Calculated properties

Q: What does HSE06 hybrid DFT give for In on Si's site near the interface of pseudomorphic Si0.75Ge0.25 on Si(001) (Δz = 2.0 Å into Si from interface 1, site with coordination 4 (all Si)) (remark: one site in one model; one charge is only metastable; this method missed its lab check)?
A: The ET,vert(0→-1) − EV(Si0.75Ge0.25) is -0.03 eV, the E_rel (q: 0 → -1, after the vertical transition) is 0.05 eV and the ΔQ (0/-1) is 1.2 amu^½ Å.